{"compound": "(101) surface of α-cristobalite SiO₂ with 4.9 Q³ silanols/nm²", "system": "band of the rock of CH3 bonded to N (the 3rd highest in wavenumber of 4 such; one mode per cell) at the reacting site after the step O-H* + SiMe2(NMe2)2 → O-SiMe2(NMe2)* + HNMe2, cell area 1.6 nm²", "method": "r2SCAN+rVV10", "remark": "the product may have lower forms", "relative contribution of the named vibration to the band [%]": 75}
{"compound": "(0001) face of beta-Si₃N₄ carrying 6.0 OH sites and 6.0 NH sites per nm²", "system": "band of the bend of NH bonded to two Si (mixed with the torsion of OH bonded to Si; bend of OH bonded to Si; the lower in wavenumber of 2 such; 9 modes per cell), cell area 1.5 nm²", "method": "r2SCAN+rVV10", "relative contribution of the named vibration to the band [%]": 72}